Calculated properties

We ran PBEsol ΔSCF on r²SCAN+rVV10 geometries on a surface Ta atom (bonded to H and 10 Ta, and to C and Al of the adsorbate; 0.1 Å above the adsorbate-free surface's top heavy atom; one of 2 alike) beside the adsorbed product of the step AlMe2* → AlMe* + Me* (earlier: AlMe3 monomer dissociates at its bond to Me) on bare Ta(110) (coverage 0.81 per nm²) (remark: its lab check passed, but had no case like this; the product may have lower forms) and found that its core-level Ta 4f7/2 binding energy (from the Fermi level, calibrated to one measured line) is 21.90 eV and its core-level Ta 4f7/2 binding-energy shift (relative to the substrate's own line) is 0.33 eV.